Within rev-vdW-DF2, the reaction Al(EtCp)Cl* → Al(EtCp)* + Cl* on Al-terminated Ni2Al3(10-11) is found to have a Al-Cl distance in the transition state (breaking bond) of 3.01 Å, a magnitude of the transition state's imaginary frequency (rigid slab) of 24 cm-1, a net Bader charge on the adsorbate in the transition state of -0.87 e and a zero-point correction to the forward barrier of 0.06 eV.